DFT (r2SCAN) gives Y7B3 in Pmma a density of 4.50 g/cm³, an energy above competing phases of 20 meV/atom, a cohesive energy of 5.00 eV/atom and a states at Fermi level of 0.60 per eV per atom. DFT (r2SCAN) predicts that KCo$_4$O$_8$ in I4/m, No. 87 has a density of 5.31 g/cm³, an energy above competing phases of -43 meV/atom, a cohesive energy of 4.63 eV/atom and a states at Fermi level of 0.17 per eV per atom. DFT (r2SCAN) predicts that MoNi2Cu in Fm-3m has a density of 9.60 g/cm³, an energy above competing phases of 171 meV/atom, a cohesive energy of 4.57 eV/atom and a states at Fermi level of 0.93 per eV per atom. r2SCAN+U predicts that Cs$_3$FeI$_3$Br$_2$F in Pc, No. 7 has a density of 4.01 g/cm³. DFT (r2SCAN) predicts that Sn$_4$C in P$\bar{3}$m1, No. 164 has a density of 5.13 g/cm³, an energy above competing phases of 46 meV/atom, a cohesive energy of 4.09 eV/atom and a states at Fermi level of 0.06 per eV per atom. r2SCAN+rVV10 gives GaNbTe$_3$ in P$\bar{3}$, No. 147 a density of 6.21 g/cm³, an energy above competing phases of 41 meV/atom, a cohesive energy of 3.92 eV/atom and a states at Fermi level of 0.42 per eV per atom. r2SCAN+rVV10 predicts that Cu$_5$AlO$_3$S in Cmc2$_1$, No. 36 (without spin polarization) has a density of 5.52 g/cm³ and a cohesive energy of 4.59 eV/atom. DFT (r2SCAN) predicts that ThSeS in Pnma has a density of 7.94 g/cm³, an energy above competing phases of -53 meV/atom and a cohesive energy of 6.03 eV/atom.